| Compound | Symmetry | Functional | Result |
|---|---|---|---|
| orthorhombic Ag-Al compound Ag7Al3 | Pmm2, #25 | r2SCAN | g(EF) 0.30 per eV per atom |
| Bi6VO12 | R-3 | r2SCAN | oxygen 2p occupation number per atom 4.9; occupied O 2p band center relative to the Fermi level -2.58 eV |
| hexagonal rubidium vanadium iodide (RbVI3) | P63cm, #185 | r2SCAN+U+rVV10 | Bader partial charge averaged over Rb sites 0.86 e; Bader partial charge averaged over V sites 1.22 e; Bader partial charge averaged over I sites -0.69 e |
| triclinic BaCu(CO3)2 | P-1, #2 | r2SCAN | elastic modulus c44 12.8 GPa; elastic modulus c55 29.7 GPa; elastic modulus c66 28.5 GPa; elastic modulus c14 12.4 GPa; elastic modulus c15 -2.7 GPa; elastic modulus c16 -14.9 GPa |